gas-phase reaction HfCpEt3 → HfCpEt2 + Et by a collision-limit estimate on r2SCAN-D4//PBE0-D3(BJ) (remark: not checked against measurements) -> upper-limit estimate of log10(k∞ / s⁻¹) at T = 200 °C -11.0, upper-limit estimate of log10(k∞ / s⁻¹) at T = 300 °C -5.6, upper-limit estimate of log10(k∞ / s⁻¹) at T = 400 °C -1.8
gaseous MoO(acac)2, name: bis(acetylacetonato)oxomolybdenum by ωB97M-V without VV10//ωB97X-D3(BJ) -> net dipole moment 3.41 D
monoclinic HfO2 (P21/c), Si on Hf's site next to interstitial N, charge +3 by r²SCAN -> q_Bader(Hf) averaged over 2 atoms 3.5 Å from the defect center 2.65 e, atoms-in-molecules (AIM) charge of one oxygen atom 3.5 Å from the defect's center -1.31 e, q_Bader(Hf) averaged over 2 atoms 3.7 Å from the defect center 2.65 e, atoms-in-molecules (AIM) charge of one oxygen atom 3.9 Å from the defect's center -1.34 e
CH₂CH(CH₂)O on the (211) surface of iridium by rev-vdW-DF2 (remark: this method missed its lab check) -> formation energy E_f with respect to gaseous CH₄, H₂O and H₂ 2.05 eV
the gas-phase dissociative ionization e⁻ + CHClI2 → CHI2⁺ + Cl + 2 e⁻ by ωB97M-V//ωB97X-D3(BJ) -> 0 K thermochemical threshold energy 10.97 eV
Si(001)-(2×1), bare except at the reaction site, reaction SiHCl* → Si* + HCl(g) (elimination from an adsorbed fragment; the group's Cl leaves with one of its own H atoms) bridging the two atoms of one dimer (Si and Si), 2.36 nm² cell by r2SCAN+rVV10 (remark: its electronic state is in doubt; the saddle covers only part of the step) -> ZPE correction to the barrier -0.04 eV
the first transition state in the aqueous cleavage of the Si-O bond of Si(OH)F2-OSiH3 (a cluster model of SiO2) by HCl, 3 further explicit waters, etchant at 1 mol/L, its parts already together, associative path; at this point: Si-Cl forms by B3LYP-D4/C-PCM -> Si(central)–O(leaving) bond length 1.631 Å, magnitude of the unstable-mode frequency 65 cm^-1, forming Si–Cl bond distance 2.591 Å, ∠(incoming group···central atom–leaving group) 87 degrees
am-InGaZnO₄, Ga atom (bonded to 4 O; 3.72 Å from the defect) at an O vacancy (charge 0; the missing O was bonded to 1 Ga and 3 Zn; nearest metals Ga at 1.5 Å, Zn at 1.5 Å, Zn at 2.6 Å, Zn at 2.7 Å and Ga at 3.6 Å) by r²SCAN (remark: not checked against measurements; a learned potential made the glass; with the core hole its sign may differ) -> Ga 1s binding energy shift in the initial-state approximation, relative to the Ga mean in the pristine film -0.12 eV, initial-state chemical shift of the Ga 1s XPS binding energy from the same atom's defect-free value -0.02 eV
SiO₂ (amorphous, 4.1 surface OH per nm²), Si atom (in a molecule with no bond to the surface; bonded to 3 H and N) of intact adsorbed SiH3(NiPr2), coverage 0.69 per nm² by HSE06 ΔSCF on r2SCAN+rVV10 geometries (remark: not checked against measurements; one small patch, and a learned potential made the glass; the surface is metastable, as it has a lower form; at best metastable, as a reacted form is lower) -> Si 2p3/2 core-electron binding energy shift (ΔCEBE) relative to Si attached to 3 H and N in an isolated SiH₃(NiPr₂) molecule 0.40 eV
entrance-channel complex of the gas-phase WCl₅ + CH₃OH → W(CH₃O)Cl₄ + HCl protolysis, doublet by PW6B95-D3(BJ)//ωB97X-D3(BJ) (remark: not checked against measurements; strong spin-orbit coupling is left out) -> relative enthalpy at 298 K (vs. separated reactants) -77.7 kJ mol⁻¹
aqueous [Zn(HO2)3(H2O)2]⁻, trigonal bipyramidal, singlet, ligand bound by 3 O, protonated at O ×3; ligand, in any protonation state: peroxide by ωB97M-V/SMD//B3LYP-D4 with no outer waters -> intrinsic atomic orbital (IAO) charge of the Zn atom 1.54 e, average IAO charge per HO₂ ligand -0.82 e, mean net charge per inner-sphere water molecule in the intrinsic atomic orbital basis -0.04 e, most positive H atomic charge (IAO) 0.420 e
reaction 3 Pt(MeCp)(CH3)3(g) + 1/2 Si2Cl6(g) → Pt3Si(s) + 3 cyclo[C(CH2)CHCHCHCH](g) + 9/4 C2H4(g) + 9/2 CH4(g) + 3 HCl(g) by ωB97M-V with measured sublimation enthalpies and rev-vdW-DF2's formation energy of the solid (remark: this method missed its lab check) -> ΔH(298 K) of reaction -2.15 eV
bare TiN(100), reaction PhPO3H2 → C6H6O3P* + H* (by O-H scission, with the H going to the surface's N; PhPO3H2 = phenylphosphonic acid), 1.16 nm² cell, gas at 10 Pa by transition-state theory on optB88-vdW//r2SCAN+rVV10 (remark: r2SCAN+rVV10 missed its lab check on sticking probabilities; an upper limit; no saddle was found) -> log10 of the reactive sticking coefficient at 250 °C 0.0
reaction Ru(Cp)* + O* → Ru* + cyclo[CH(O)CHCHCHCH]* on Ru(0001) by rev-vdW-DF2 (remark: this method puts whole depositions too far uphill) -> surface reaction energy ΔE, each adsorbate in its own cell 1.44 eV
GaAs (F-43m, no. 216), S substituting for As at the Ga core of a 90° Shockley partial, Burgers vector 1/6⟨112⟩, line along ⟨110⟩, glide plane (111), core structure: glide set, with the double-period reconstruction, one defect per 16.0 Å of line by HSE06 on r2SCAN geometries (remark: the same calculation in r2SCAN missed its lab check in Si; includes the potential of a charged line, which depends on the cell) -> binding energy to the dislocation in charge state +1 (positive = attractive) 0.61 eV
hydroxylated (0001) surface of α-Al₂O₃ with a bridging OH density of 15.3 nm⁻², Hf atom (in HfI3; bonded to 3 I, and to 3 O of the surface) of the adsorbed product of the step O-H* + HfI4 → O-HfI3* + HI, coverage 0.73 per nm² by r2SCAN+rVV10 (remark: the product may have lower forms) -> min. Hf-I bond distance 2.79 Å, longest Hf-I bond distance 2.91 Å, distance from Hf to the nearest surface O atom 1.95 Å, Hf-O bond length to surface (max) 2.25 Å, height above the topmost non-hydrogen atom of the adsorbate-free surface 1.5 Å
one F atom replacing one O atom in amorphous In-Ga-Zn oxide (In:Ga:Zn atomic ratio 3:1:1), mean over sites, Fermi level at the conduction band minimum, against ½F2 and ½O2 by HSE06 (relaxed in HSE06) (remark: a learned potential made the glass; not checked against measurements; some sites trap no further electrons) -> formation energy in charge state +1 -1.27 eV
amorphous indium gallium zinc oxide with an atomic ratio of In:Ga:Zn = 1:1:2, O atom (bonded to 1 In and 3 Zn; 3.73 Å from the defect) at an O vacancy (charge 0; the missing O was bonded to 1 In, 1 Ga and 2 Zn; nearest metals Ga at 1.7 Å, Zn at 1.7 Å, In at 1.8 Å, Zn at 2.3 Å and In at 3.4 Å) by HSE06 on r2SCAN geometries (remark: such values missed their lab check; a learned potential made the glass) -> C_Q(¹⁷O) -2.94 MHz
am-In₂O₃, In atom (bonded to 6 O; 3.25 Å from the defect) at interstitial H (charge +1; as a hydroxyl; nearest metals In at 2.6 Å, In at 2.6 Å, In at 2.9 Å, In at 3.0 Å and In at 3.2 Å) by r²SCAN (remark: not checked against measurements; a learned potential made the glass; without the cell's charged background, about 0.2 eV higher per unit of positive charge; with the core hole its sign may differ) -> In 1s binding energy shift in the initial-state approximation, relative to the In mean in the pristine film -0.09 eV, initial-state chemical shift of the In 1s XPS binding energy from the same atom's defect-free value 0.11 eV
bond scission of adsorbed NH₂N that gives NH₂* and N* on rhodium (211) by optB88-vdW//rev-vdW-DF2 (remark: the same calculation in rev-vdW-DF2 missed its lab check) -> activation energy from the adsorbed reactant 0.39 eV
bare Cu(111), reaction HfCp(NMe2)3 → Hf(C5H5)(NMe2)2* + NMe2* (HfCp(NMe2)3 = (cyclopentadienyl)tris(dimethylamido)hafnium) at a full inhibitor layer of HCOOH (bound by HCOOH → CHO2* + ½ H2; 6.7 per nm²), less one molecule per cell,, 1.48 nm² cell by r2SCAN+rVV10 (remark: the inhibitors move aside, over an unknown barrier) -> r‡(Hf–N) for the reacting atoms 3.75 Å, r‡(Hf–Cu) for the reacting atoms 3.86 Å, r‡(N–Cu) for the reacting atoms 2.57 Å
SiMe3(NMe2) adsorbed on bare GaN(10-10), coverage 1.01 per nm², intact by r2SCAN+rVV10 (remark: at best metastable, as a reacted form is lower in r2SCAN+rVV10) -> Bader net charge on the adsorbed molecule or its fragments 0.08 e, VL shift upon adsorption -1.11 eV
gas-phase dissociative ionization e⁻ + Ru(dmbd)(CO) → Ru(dmbd)⁺ + CO + 2 e⁻, dmbd: 2,3-dimethylbutadiene by ωB97M-V//ωB97X-D3(BJ) (remark: not checked against measurements; far from the other functionals) -> 0 K thermochemical threshold energy 8.09 eV
reaction MoO(PhEt)* → Mo(PhEt)* + O* on Mo(111), PhEt: ethylbenzene by harmonic transition-state theory on optB88-vdW//rev-vdW-DF2 (remark: the same calculation in rev-vdW-DF2 missed its lab check on barriers) -> log10 kf(200 °C) in s⁻¹ 5.3, log10 kf(300 °C) in s⁻¹ 6.7, log10 kf(400 °C) in s⁻¹ 7.7, log10 of the backward rate constant in site⁻¹ s⁻¹ at 300 °C and unit coverages 5.6
SiC (F-43m), N on C's site at the C core of the Lomer edge dislocation, Burgers vector 1/2⟨110⟩, line along ⟨110⟩, glide plane (001), core structure: 5/7 ring, one defect per 12.3 Å of line by HSE06 on r2SCAN geometries (remark: the same calculation in r2SCAN missed its lab check in Si; the crystal between the cell's cores is strongly sheared) -> defect–dislocation interaction energy, attraction counted as positive, Fermi energy 0.34 eV above the valence band edge 0.98 eV, defect–dislocation interaction energy, attraction counted as positive, Fermi energy 2.18 eV above the valence band edge 0.98 eV
gaseous AlHMeCl⁻, doublet, anion of: chlorohydrido(methyl)aluminium by ωB97X-D3(BJ) -> Hirshfeld charge on Al -0.01 e, net Hirshfeld charge on the single-atom hydrogen ligand of the central aluminum -0.23 e, net Hirshfeld charge on the Me ligand -0.35 e, Hirshfeld charge on Cl -0.41 e, Hirshfeld spin on Al 0.79, Hirshfeld spin population of the monatomic H ligand on the central Al 0.06
gaseous GaCl2(NMe3)⁻, singlet, anion of: dichloro(trimethylamine)gallium by ωB97X-D3(BJ) -> Hirshfeld charge on Ga -0.04 e, Hirshfeld charge on each Cl atom -0.46 e, Hirshfeld charge on the trimethylamine ligand -0.04 e
the gas-phase dissociative electron attachment e⁻ + GaMe(SMe) → Ga(SMe)⁻ + CH3 by B2GP-PLYP-D3(BJ)//ωB97X-D3(BJ) (remark: not checked against measurements) -> 0 K thermochemical threshold energy 0.88 eV
the gas-phase reaction AsCl2(OtBu) → AsCl2 + OtBu by ωB97M(2)//PBE0-D3(BJ) (remark: not checked against measurements) -> BDE at 298 K 312.8 kJ mol⁻¹
oxidative addition RhCl(CO)₂(g) + SiH₂Cl₂(g) → Rh(SiH₂Cl)Cl₂(CO)₂(g) by PBE0-D3(BJ)//ωB97X-D3(BJ) (remark: the same calculation in ωB97M-V missed its lab check on activation energies) -> enthalpy of the singlet transition state relative to the separated reactants at 298 K -33.2 kJ mol⁻¹
ferroelectric o-phase (Pca21) Hf₀.₅Zr₀.₅O₂ (111) layer between two grounded Ru (0001) contacts, 6 cation planes thick, ordered alloy, hcp Ru strained to fit the film, abrupt single-domain model, polarization counted from cubic fluorite, with 1/2 N added for each outermost cation at its top interface, polarized away from the top interface, at the interface that the polarization points away from by r2SCAN+rVV10 (remark: not checked against measurements) -> maximum O–cation rumpling at the film's termination (positive for O outward) 1.35 Å
amorphous Ga-Zn oxide (Ga:Zn = 1:1), O atom (neighbours Ga at 1.83 Å (which has 3 O), Zn at 1.94 Å (4 O), Zn at 1.98 Å (4 O); 2.82 Å from the defect) at an O vacancy holding one H (charge 0; as H on metal; the missing O was bonded to 2 Ga and 1 Zn; nearest metals Zn at 1.8 Å, Ga at 1.9 Å, Ga at 2.1 Å, Zn at 3.4 Å and Ga at 3.5 Å) by HSE06 on r2SCAN geometries (remark: a learned potential made the glass; this form is never the stable one in HSE06) -> spin-up minus spin-down s-electron count in the atomic PAW sphere 0.004 electrons, p component of the local spin magnetization in the PAW sphere 0.052 electrons